Crystal	Case	Functional	Remark	Result
In-Ga-O in the amorphous phase (In:Ga at. ratio 3:1)	O atom (of a hydroxyl; neighbours In at 2.24 Å (which has 6 O), In at 2.28 Å (5 O), In at 2.33 Å (6 O); H at 1.004 Å; 1.0 Å from the defect) at interstitial H (charge +1; as a hydroxyl; nearest metals In at 2.6 Å, In at 2.6 Å, In at 2.6 Å, In at 2.8 Å and In at 3.2 Å)	HSE06 on r2SCAN geometries	such values missed their lab check; a learned potential made the glass; includes a lasting rearrangement of the glass	¹⁷O quadrupole coupling constant (C_Q) -3.70 MHz; electric-field-gradient (EFG) asymmetry η 0.56
non-crystalline In–Ga–Zn oxide with [In]:[Ga]:[Zn] = 3:1:1	O atom (bonded to 1 In, 1 Ga and 2 Zn at 1.88 to 2.22 Å), sample 6, generated by quenching, no defect introduced	r2SCAN with semicore states	such values missed their lab check; a learned potential made the glass	¹⁷O quadrupole coupling constant (C_Q) 2.95 MHz
a-Ga2O3	O atom (of a hydroxyl; neighbours Ga at 1.83 Å (which has 4 O), Ga at 1.94 Å (4 O); H at 1.006 Å; 1.01 Å from the defect) at interstitial H (charge +1; as a hydroxyl; nearest metals Ga at 2.3 Å, Ga at 2.4 Å, Ga at 2.4 Å, Ga at 2.5 Å and Ga at 2.9 Å)	LAK on r2SCAN geometries	such values missed their lab check; a learned potential made the glass	¹⁷O quadrupole coupling constant (C_Q) 6.26 MHz; electric-field-gradient (EFG) asymmetry η 0.33
In-Ga-O in the amorphous phase (In:Ga at. ratio 1:2)	O atom (bonded to 3 Ga at 1.78 to 2.03 Å), sample 8, generated by quenching, no defect introduced	LAK on r2SCAN geometries	such values missed their lab check; a learned potential made the glass	¹⁷O quadrupole coupling constant (C_Q) 4.87 MHz
amorphous In-Ga-Zn oxide (In:Ga:Zn = 1:1:4)	O atom (bonded to 1 In, 1 Ga and 2 Zn; 2.82 Å from the defect) at an O vacancy holding one H (charge -1; as H on metal; the missing O was bonded to 1 Ga and 2 Zn; nearest metals Ga at 1.6 Å, Zn at 1.7 Å, Zn at 2.3 Å, Zn at 3.1 Å and Zn at 3.2 Å)	HSE06 on r2SCAN geometries	such values missed their lab check; a learned potential made the glass; metals trap two of the electrons, and in HSE06 such forms are almost never as stable as charge +1; the sign means little, as η is near 1	¹⁷O quadrupole coupling constant (C_Q) -2.71 MHz
Ga-Zn-O in the amorphous phase (Ga:Zn at. ratio 5:1)	O atom (bonded to 2 Ga and 1 Zn; 3.95 Å from the defect) at an O vacancy (charge +2; the missing O was bonded to 3 Ga; nearest metals Ga at 1.9 Å, Ga at 2.2 Å, Ga at 2.3 Å, Ga at 3.0 Å and Ga at 3.5 Å)	HSE06 on r2SCAN geometries	such values missed their lab check; a learned potential made the glass	¹⁷O quadrupole coupling constant (C_Q) 5.16 MHz
Ga-Zn-O in the amorphous phase (Ga:Zn at. ratio 1:2)	O atom (bonded to 4 Zn; 3.40 Å from the defect) at an O vacancy with one H 3.8 Å away (charge -1; as H on metal; the missing O was bonded to 2 Ga and 1 Zn; the metals nearest to the vacant site are Zn at 1.7 Å, Ga at 1.8 Å, Zn at 2.1 Å, Zn at 2.4 Å and Zn at 2.8 Å)	HSE06 on r2SCAN geometries	such values missed their lab check; a learned potential made the glass; metals trap two of the electrons, and in HSE06 such forms are almost never as stable as charge +1	¹⁷O quadrupole coupling constant (C_Q) -2.72 MHz
non-crystalline In–Ga–Zn oxide with [In]:[Ga]:[Zn] = 2:1:2	O atom (bonded to 2 In and 1 Zn; 3.44 Å from the defect) at interstitial H (charge +1; as a hydroxyl; nearest metals Zn at 2.5 Å, In at 2.6 Å, In at 2.7 Å, Zn at 2.9 Å and In at 3.1 Å)	r²SCAN	such values missed their lab check; a learned potential made the glass	¹⁷O quadrupole coupling constant (C_Q) -3.58 MHz; electric-field-gradient (EFG) asymmetry η 0.62
amorphous In-Ga-Zn oxide (In:Ga:Zn = 2:3:1)	O atom (bonded to 2 In and 1 Ga; 3.83 Å from the defect) at an O vacancy with one H 2.1 Å away (charge -1; as H on metal; the missing O was bonded to 1 In and 2 Ga; the metals nearest to the vacant site are Ga at 1.6 Å, Ga at 1.6 Å, In at 2.3 Å, Ga at 3.5 Å and Ga at 3.8 Å)	r²SCAN	such values missed their lab check; a learned potential made the glass; metals trap two of the electrons, and in HSE06 such forms are almost never as stable as charge +1	¹⁷O quadrupole coupling constant (C_Q) 4.92 MHz; electric-field-gradient (EFG) asymmetry η 0.45
low-density amorphous InGaZnO4 (5.24 g/cm³)	O atom (bonded to 2 In and 1 Ga; 3.69 Å from the defect) at an O vacancy with one H 2.1 Å away (charge -1; as H on metal; the missing O was bonded to 2 Ga and 1 Zn; the metals nearest to the vacant site are Ga at 1.4 Å, Ga at 1.4 Å, Zn at 1.9 Å, Ga at 3.8 Å and In at 3.8 Å)	HSE06 on r2SCAN geometries	such values missed their lab check; a learned potential made the glass; metals trap two of the electrons, and in HSE06 such forms are almost never as stable as charge +1	¹⁷O quadrupole coupling constant (C_Q) 5.52 MHz
non-crystalline In–Ga–Zn oxide with [In]:[Ga]:[Zn] = 2:1:3	O atom (bonded to 1 Ga and 3 Zn; 3.84 Å from the defect) at interstitial H (charge +1; as a hydroxyl; nearest metals Zn at 2.6 Å, Ga at 2.8 Å, In at 2.8 Å, In at 2.8 Å and Ga at 2.9 Å)	LAK on r2SCAN geometries	such values missed their lab check; a learned potential made the glass; includes a lasting rearrangement of the glass	¹⁷O quadrupole coupling constant (C_Q) -3.67 MHz
In-Ga-O in the amorphous phase (In:Ga at. ratio 1:1)	O atom (bonded to 2 In and 2 Ga; 2.35 Å from the defect) at an O vacancy (charge 0; the missing O was bonded to 3 In and 1 Ga; nearest metals Ga at 1.5 Å, In at 2.0 Å, In at 2.4 Å, In at 2.5 Å and Ga at 3.5 Å)	HSE06 on r2SCAN geometries	such values missed their lab check; a learned potential made the glass	¹⁷O quadrupole coupling constant (C_Q) 3.56 MHz
non-crystalline In–Ga–Zn oxide with [In]:[Ga]:[Zn] = 10:1:1	O atom (neighbours Zn at 2.12 Å (which has 5 O), In at 2.13 Å (6 O), In at 2.14 Å (6 O), In at 2.26 Å (4 O); 3.0 Å from the defect) at an O vacancy holding one H (charge -1; as H on metal; the missing O was bonded to 4 In; nearest metals In at 2.0 Å, In at 2.4 Å, Zn at 2.6 Å, In at 2.8 Å and In at 2.8 Å)	HSE06 on r2SCAN geometries	such values missed their lab check; a learned potential made the glass; it may ionize in a larger cell; metals trap two of the electrons, and in HSE06 such forms are almost never as stable as charge +1; includes a lasting rearrangement of the glass	¹⁷O quadrupole coupling constant (C_Q) 2.83 MHz; electric-field-gradient (EFG) asymmetry η 0.70
non-crystalline In–Ga–Zn oxide with [In]:[Ga]:[Zn] = 5:1:3	O atom (bonded to 2 In and 2 Zn; 3.43 Å from the defect) at interstitial H (charge -1; as a hydroxyl; nearest metals Zn at 2.5 Å, Zn at 2.8 Å, In at 2.8 Å, In at 2.8 Å and Zn at 2.8 Å)	HSE06 on r2SCAN geometries	such values missed their lab check; a learned potential made the glass; it may ionize in a larger cell; metals trap two of the electrons, and in HSE06 such forms are almost never as stable as charge +1; includes a lasting rearrangement of the glass; the sign means little, as η is near 1	¹⁷O quadrupole coupling constant (C_Q) 2.50 MHz
In-Ga-O in the amorphous phase (In:Ga at. ratio 1:5)	O atom (bonded to 3 Ga; 2.57 Å from the defect) at an O vacancy holding one H (charge -1; as H on metal; the missing O was bonded to 3 Ga; nearest metals Ga at 2.0 Å, Ga at 2.2 Å, Ga at 2.2 Å, Ga at 3.4 Å and In at 3.5 Å)	LAK on r2SCAN geometries	such values missed their lab check; a learned potential made the glass; it may ionize in a larger cell; metals trap two of the electrons, and in HSE06 such forms are almost never as stable as charge +1	¹⁷O quadrupole coupling constant (C_Q) 5.75 MHz
amorphous In-Ga-Zn oxide (In:Ga:Zn = 3:2:1)	O atom (bonded to 2 In and 1 Ga; 3.96 Å from the defect) at an O vacancy (charge 0; the missing O was bonded to 1 In, 2 Ga and 1 Zn; nearest metals Ga at 1.8 Å, In at 1.8 Å, Zn at 2.5 Å, Ga at 2.5 Å and Ga at 3.5 Å)	r²SCAN	such values missed their lab check; a learned potential made the glass	¹⁷O quadrupole coupling constant (C_Q) 1.96 MHz; electric-field-gradient (EFG) asymmetry η 0.39
amorphous In-Ga-Zn oxide (In:Ga:Zn = 1:2:1)	O atom (bonded to 2 Ga and 1 Zn; 2.64 Å from the defect) at an O vacancy holding two H (charge 0; as two H on metals; the missing O was bonded to 2 In, 1 Ga and 1 Zn; nearest metals Zn at 2.1 Å, In at 2.2 Å, Ga at 2.3 Å, In at 2.4 Å and In at 3.3 Å)	r²SCAN	such values missed their lab check; a learned potential made the glass	¹⁷O quadrupole coupling constant (C_Q) 6.09 MHz; electric-field-gradient (EFG) asymmetry η 0.57
In-Zn-O in the amorphous phase (In:Zn at. ratio 5:1)	O atom (bonded to 2 In and 1 Zn; 3.80 Å from the defect) at interstitial H (charge -1; as a hydroxyl; nearest metals Zn at 2.3 Å, Zn at 2.6 Å, In at 2.7 Å, In at 2.7 Å and In at 3.0 Å)	HSE06 on r2SCAN geometries	such values missed their lab check; a learned potential made the glass; it may ionize in a larger cell; metals trap two of the electrons, and in HSE06 such forms are almost never as stable as charge +1; includes a lasting rearrangement of the glass	¹⁷O quadrupole coupling constant (C_Q) 3.44 MHz
non-crystalline In–Ga–Zn oxide with [In]:[Ga]:[Zn] = 1:4:1	O atom (bonded to 3 Ga; 3.04 Å from the defect) at an O vacancy holding one H (charge +1; as H on metal; the missing O was bonded to 1 In and 3 Ga; nearest metals Ga at 1.9 Å, Ga at 2.1 Å, Ga at 2.5 Å, In at 2.5 Å and Ga at 3.2 Å)	LAK on r2SCAN geometries	such values missed their lab check; a learned potential made the glass	¹⁷O quadrupole coupling constant (C_Q) 5.80 MHz
Ga-Zn-O in the amorphous phase (Ga:Zn at. ratio 1:5)	O atom (bonded to 1 Ga and 3 Zn; 1.71 Å from the defect) at an O vacancy holding two H (charge +2; as one H on metal and a hydroxyl; the missing O was bonded to 4 Zn; nearest metals Zn at 1.9 Å, Zn at 2.0 Å, Zn at 2.4 Å, Zn at 2.7 Å and Zn at 3.5 Å)	LAK on r2SCAN geometries	such values missed their lab check; a learned potential made the glass	¹⁷O quadrupole coupling constant (C_Q) -3.27 MHz
amorphous Ga-Zn oxide (Ga:Zn = 2:1)	O atom (bonded to 3 Ga and 1 Zn; 2.62 Å from the defect) (the lower in coupling of 2 such) at an O vacancy holding two H (charge 0; as two H on metals; the missing O was bonded to 2 Ga and 1 Zn; nearest metals Ga at 1.7 Å, Ga at 1.9 Å, Zn at 2.0 Å, Zn at 3.0 Å and Ga at 3.1 Å)	LAK on r2SCAN geometries	such values missed their lab check; a learned potential made the glass	¹⁷O quadrupole coupling constant (C_Q) -3.06 MHz
In-Ga-O in the amorphous phase (In:Ga at. ratio 2:1)	O atom (bonded to 1 In and 2 Ga at 1.80 to 2.13 Å), sample 6, generated by quenching, no defect introduced	LAK on r2SCAN geometries	such values missed their lab check; a learned potential made the glass	¹⁷O quadrupole coupling constant (C_Q) 5.60 MHz
In-Zn-O in the amorphous phase (In:Zn at. ratio 1:2)	O atom (bonded to 1 In and 3 Zn; 3.44 Å from the defect) at an O vacancy holding two H (charge +2; as one H on metal and a hydroxyl; the missing O was bonded to 2 In and 2 Zn; nearest metals Zn at 1.9 Å, In at 2.4 Å, Zn at 2.7 Å, In at 2.7 Å and Zn at 3.1 Å)	r²SCAN	such values missed their lab check; a learned potential made the glass	¹⁷O quadrupole coupling constant (C_Q) -1.02 MHz; electric-field-gradient (EFG) asymmetry η 0.69
Ga-Zn-O in the amorphous phase (Ga:Zn at. ratio 1:1)	O atom (bonded to 2 Ga and 1 Zn; 3.45 Å from the defect) at an O vacancy (charge 0; the missing O was bonded to 3 Ga; nearest metals Ga at 1.6 Å, Ga at 1.7 Å, Ga at 2.4 Å, Zn at 3.0 Å and Zn at 3.4 Å)	HSE06 on r2SCAN geometries	such values missed their lab check; a learned potential made the glass	¹⁷O quadrupole coupling constant (C_Q) 5.01 MHz
In-Zn-O in the amorphous phase (In:Zn at. ratio 2:1)	O atom (bonded to 3 In and 1 Zn at 1.98 to 2.30 Å) (the lower in coupling of 2 such), sample 6, generated by quenching, no defect introduced	LAK on r2SCAN geometries	such values missed their lab check; a learned potential made the glass	¹⁷O quadrupole coupling constant (C_Q) 1.50 MHz
a-In2O3	O atom (bonded to 4 In; 3.36 Å from the defect) at an O vacancy (charge 0; the missing O was bonded to 4 In; nearest metals In at 2.0 Å, In at 2.1 Å, In at 2.3 Å, In at 2.8 Å and In at 3.4 Å)	LAK on r2SCAN geometries	such values missed their lab check; a learned potential made the glass; the structure isn't a minimum in HSE06; it may ionize in a larger cell	¹⁷O quadrupole coupling constant (C_Q) -1.48 MHz
non-crystalline In–Ga–Zn oxide with [In]:[Ga]:[Zn] = 5:1:6	O atom (bonded to 3 In and 1 Zn; 3.22 Å from the defect) at an O vacancy holding one H (charge -1; as H on metal; the missing O was bonded to 2 In and 2 Zn; nearest metals Zn at 1.8 Å, In at 1.9 Å, In at 1.9 Å, Zn at 2.5 Å and Zn at 3.1 Å)	LAK on r2SCAN geometries	such values missed their lab check; a learned potential made the glass; the structure isn't a minimum in HSE06; metals trap two of the electrons, and in HSE06 such forms are almost never as stable as charge +1	¹⁷O quadrupole coupling constant (C_Q) 2.37 MHz